Calculated properties

Task: estimate the r²SCAN+rVV10 result for monoclinic VCs₂Se₃ (C2/m, No. 12).
Answer: largest atomic moment 0.48 μB, magnetisation 0.00 T and lead of parallel spins over the best other order -88 meV per magnetic atom

Q: What does learned potential, on a structure that it relaxed and DFT didn't give for the (101̄1) facet of C40 NbGe₂?
A: The adsorption energy of CO by a learned potential, on a structure that it relaxed and DFT didn't is -0.85 eV.